* 4H-SiC (space group P63mc, no. 186), sulfur–gallium defect pair (S_C–Ga_Si), 4H polytype, q = 0, S = 1/2, C(h)–Si(h) pair, ≈C1 point group: HSE06 (remark: may not be the lowest state of this charge; the cell is far too small for this state; sensitive to the k-mesh) total spin population on the C atoms 0.24 electrons, total spin population on the Ga atoms 0.00 electrons, total spin population on the S atoms 0.03 electrons, total spin population on the Si atoms 0.73 electrons